Simulation summary

crystal  case  functional  remark  initial-state O 1s binding-energy shift (relative to its element's mean in the defect-free film) [eV]  initial-state O 1s binding-energy shift (relative to the same atom without the defect) [eV]
amorphous InGaZnO4 (cooled at 270 K/ps)  O atom (bonded to 1 In, 1 Ga and 1 Zn; to 1 In, 2 Ga and 1 Zn without the defect; 1.43 Å from the defect) at an O vacancy (charge +2; the missing O was bonded to 1 In and 2 Ga; nearest metals Ga at 2.1 Å, In at 2.2 Å, Ga at 2.4 Å, Zn at 3.0 Å and Ga at 3.0 Å)  r²SCAN  not checked against measurements; a learned potential made the glass; includes a lasting rearrangement of the glass; without the cell's charged background, about 0.2 eV higher per unit of positive charge; with the core hole its sign may differ  -0.12  -0.19